Simulation summary

- orthorhombic Ir2Sc7Te2 [Imm2]: r²SCAN elastic constant (C11) 141 GPa, elastic constant (C12) 71.9 GPa, elastic constant (C13) 65.4 GPa, elastic constant (C22) 124 GPa, elastic constant (C23) 62.4 GPa, elastic constant (C33) 109 GPa
- monoclinic ordered Ba1.5Ca0.5Pt [C2/m]: r2SCAN+rVV10 elastic constant (C11) 20.8 GPa, elastic constant (C12) 15.0 GPa, elastic constant (C13) 13.4 GPa, elastic constant (C22) 38.5 GPa, elastic constant (C23) 12.0 GPa, elastic constant (C33) 24.0 GPa
- orthorhombic Zn2Ag10Ba [Fmmm]: r²SCAN elastic constant (C11) 133 GPa, elastic constant (C12) 56.7 GPa, elastic constant (C13) 56.6 GPa, elastic constant (C22) 111 GPa, elastic constant (C23) 66.5 GPa, elastic constant (C33) 92.3 GPa
- PdTi2S4 [Fd-3m]: r²SCAN elastic constant (C11) 134 GPa, elastic constant (C12) 93.1 GPa, elastic constant (C44) 38.1 GPa